compound, system, functional, remark, result
layered hexagonal (held flat) AlN with Y on 16.7% of the cation sites, "clamped to the wurtzite phase's (0001) plane at -2% biaxial strain, one quasi-random Al40Y8N48 cell", r²SCAN+rVV10, the same calculation in HSE06 missed its lab check, calculated band gap (counting any defect levels) 3.1 eV
"wurtzite GaN with substitutional Ca on 12.5% of cations, charge-compensated by N vacancies on 4.17% of the N sublattice", "cell and ions relaxed to zero stress, single Ga42Ca6N46 SQS cell", HSE06 on r²SCAN+rVV10 geometries, this method missed its lab check, calculated band gap (counting any defect levels) 1.3 eV
ZrO2 in the polar orthorhombic Pca2_1 structure with Mo replacing 6.25% of the cations and 3.12% of the cation sites left empty for charge compensation, "stress-free, single Zr29Mo2O64 special quasirandom structure, collective polarization reversal through the nonpolar tetragonal intermediate", HSE06 on r²SCAN+rVV10 geometries, -, calculated band gap (at the transition state) 3.2 eV
anatase TiO2 with 1 Al for Ti and 1 Sb for Ti in 8 formula units, "lowest arrangement found, stress-free, space group P-42m", DD-PBE0 on r²SCAN+rVV10 geometries, not checked against measurements, calculated band gap 3.7 eV
"ZnO (wurtzite), Mg content 66.7% of cation sites", "(0001) growth plane, -3% biaxial strain, disorder represented by a single quasi-random Mg32Zn16O48 supercell", PBEsol, the same calculation in HSE06 missed its lab check, calculated band gap (counting any defect levels) 2.3 eV
Sr-doped monoclinic Hf0.75Zr0.25O2 (P21/c) with Sr on 3.12% of cation sites and charge-compensating vacancies on 1.56% of O sites, "cell and ions relaxed to zero stress, single Hf23Zr8SrO63 SQS cell", HSE06, not checked against measurements, calculated band gap (counting any defect levels) 5.4 eV
tetragonal (P42/nmc) Hf0.5Zr0.5O2 with Ho on 6.25% of the cation sites and compensating vacancies on 1.56% of the O sites, "stress-free, one quasi-random Hf15Zr15Ho2O63 cell", HSE06, not checked against measurements; 4f levels left out, calculated band gap (counting any defect levels) 5.8 eV
wurtzite AlN with Zn on 16.7% of the cation sites and Zr on 16.7% of the cation sites, "(0001) film at -1% biaxial strain, one quasi-random Al32Zn8Zr8N48 cell", HSE06 on r²SCAN+rVV10 geometries, this method missed its lab check, calculated band gap (counting any defect levels) 2.9 eV
wurtzite GaN with Y on 8.33% of the cation sites, "(0001) film at -2% biaxial strain, one quasi-random Ga44Y4N48 cell", LDA, the same calculation in HSE06 missed its lab check, calculated band gap (counting any defect levels) 2.2 eV
"Ge-doped t-ZrO2 (P42/nmc, 6.25% Ge on cation sites)", "cell and ions relaxed to zero stress, single Zr30Ge2O64 SQS cell", HSE06 on r²SCAN+rVV10 geometries, not checked against measurements, calculated band gap (counting any defect levels) 5.8 eV
Sr-doped tetragonal (P42/nmc) Hf0.5Zr0.5O2 with Sr on 6.25% of cation sites and compensating vacancies on 3.12% of O sites, "on a (111) polar-phase template at -2% epitaxial strain, in its own energetically favored orientation, one Hf15Zr15Sr2O62 quasirandom configuration", HSE06 on r²SCAN+rVV10 geometries, "not checked against measurements; the tetragonal cell is distorted, and is tetragonal only on average", calculated band gap (counting any defect levels) 5.5 eV
polar orthorhombic (Pca21) ZrO2 with Si on 6.25% of the cation sites, "clamped to the polar phase's (001) plane at +3% biaxial strain, in its own lowest orientation, one quasi-random Zr30Si2O64 cell", LDA, not checked against measurements; the best-oriented polar phase is strongly distorted, calculated band gap (counting any defect levels) 3.8 eV